DFT results

cubic LiBa4B3N6 [Im-3m, #229]; r2SCAN; formation energy -1.22 eV per atom
MgTl2SiTe4 [I-42m], (100) surface, 8.3 Å film; HISS; computed smallest direct gap 1.715 eV
SrNiAl2 [R-3m]; PBEsol; elastic constant C13 18.77 GPa; elastic constant C33 95.35 GPa; elastic constant C44 21.41 GPa; Poisson's ratio (Hill average) 0.246; longitudinal speed of sound in a polycrystal 5.216 km/s; transverse speed of sound in a polycrystal 3.026 km/s
monoclinic Ga2NAs [Pm, #6]; LDA; density of states within about 0.4 eV of the Fermi level 0.099 states/eV per atom
orthorhombic Sr5Au2Ag [Fmmm, #69], In at the Au position, substitution level 1/8; r2SCAN; lattice constant a 11.91 Å; lattice constant b 11.90 Å; lattice constant c 15.78 Å; mean distance from the doped site to its 9 nearest neighbours 3.347 Å; change in volume per atom 1.590 %
tetragonal NiAu8 [I4/mmm, #139]; mBEEF (remark: doubtful: it includes the strain energy of another functional's geometry); formation energy 0.02 eV per atom
Hf3Zr2S8Te2, Ti substituting for Zr (next to 6 S) in a sheet, 1 in 4; r2SCAN; work function 5.23 eV
Sc2ZrTi3Nb2C8 [C2/m]; HSE12s+SOC; computed band gap 0.00 eV
MgSc2Sn [P4/mmm], Sb substituting for Sn, 1 in 8; HSE06; density of states within about 0.4 eV of the Fermi level 0.746 states/eV per atom
orthorhombic copper germanium selenide, vanadium at the Cu position, substitution level 1/10; HSE06; net spin moment of the cell 2.149 μB; largest spin moment on one atom 2.263 μB
Ti2ZrMoSe8, Sb at the Se position (next to 1 Mo and 2 Ti) in a sheet, substitution level 1/16; optPBE-vdW (remark: doubtful); work function 5.48 eV
Sn2S3Te, sheet; HISS; computed widest gap near the Fermi level 1.483 eV; computed gap between filled and empty levels 1.483 eV
cubic AuCu [Pm-3m, #221], Pt at the Au position, substitution level 1/16; PBEsol; density of states within about 0.4 eV of the Fermi level 0.296 states/eV per atom
Hf2NbCr2N5 [R3m], O substituting for N (next to 3 Hf and 3 Nb), 1 in 20; PBEsol+DMFT; largest lasting moment of a d shell in the paramagnet 2.782 μB; largest instantaneous moment of a d shell 3.020 μB
monoclinic Zr2NiS4(010) surface [Cm, #8], 5.5 Å thick layer; HSE06; mean distance to the nearest neighbour 2.306 Å; distance between the film's outermost nuclei 3.995 Å; shortest distance between two atoms 2.098 Å
tetragonal BaRuZnP(100) surface [P4/nmm, #129], 5.9 Å thick layer; HSE06; density of states within about 0.2 eV of the Fermi level 0.495 states/eV per atom
KAg2SbSe4 [I-42m]; r2SCAN; formation energy -0.45 eV per atom
rock-salt CrN [Fm-3m], Li substituting for Cr, 1 in 16; SCAN+rVV10 (remark: not the ground state); density of states within about 0.4 eV of the Fermi level 0.416 states/eV per atom; spin polarisation near the Fermi level 85.35 %; net spin moment of the cell 42.49 μB; largest spin moment on one atom 2.746 μB
MoN [P63/mmc], neutral Mo vacancy (site 1 of 2), 32-atom cell; r2SCAN; density of states within about 0.4 eV of the Fermi level 0.351 states/eV per atom
monoclinic RhSnTe(100) surface [P21/c, #14], 11.8 Å thick layer; HSE06; computed band gap 0.30 eV
beta-lead(IV) oxide [P42/mnm, #136], Si at the Pb position, substitution level 1/8; r2SCAN; substitution energy -4.01 eV
tetragonal Mg2AgInTe4 [I-42m, #121], Si at the In position, substitution level 1/4; PET-OMat-S (machine-learned potential); substitution energy 1.58 eV
IrRh2Pt [R-3m], (11-20) surface, 8.1 Å film; HSE12s; computed band gap 0.00 eV
rhombohedral AsP3 [R3, #146], neutral interstitial P, periodic cell with 36 atoms; HSE06; computed widest gap near the Fermi level 0.405 eV; computed gap between filled and empty levels 0.000 eV
rhombohedral KTlCl2(11-20) surface [R3m, #160], 8.7 Å thick layer; r2SCAN; ionization energy 5.76 eV
orthorhombic Cu2HgSnSe2S2 [Fmm2, #42]; HSE06; formation energy -0.39 eV per atom
monoclinic CdAl4Sb4Se [Cm, #8]; r2SCAN; onset of strong absorption (10 per μm) 2.554 eV; reflectance at 589 nm 32.29 %; refractive index at 589 nm 3.627; extinction coefficient at 589 nm 0.132; refractive index at 193 nm 1.062; extinction coefficient at 193 nm 2.273
3C-gallium(III) phosphide, Se at the Ga position, substitution level 1/16; r2SCAN; net spin moment of the cell 1 μB; largest spin moment on one atom 0.310 μB
triclinic ScSeS(100) surface [P-1, #2], 11.2 Å thick layer; LDA (remark: doubtful: the k-mesh, or the interpolation on it, may be too coarse); computed band gap 0.62 eV
orthorhombic BaSrAl4O8 [Imm2, #44], neutral interstitial O, periodic cell with 28 atoms; r2SCAN; largest shift of a host atom 1.090 Å
monoclinic MgCd2ZnS3Te [Pm, #6]; PET-MAD-S 1.6 (machine-learned potential); bulk modulus 55 GPa
rocksalt scandium monosulphide, As at the Sc position, substitution level 1/16; r2SCAN; lattice constant a 5.231 Å; mean distance from the doped site to its 6 nearest neighbours 2.625 Å; change in volume per atom 1.229 %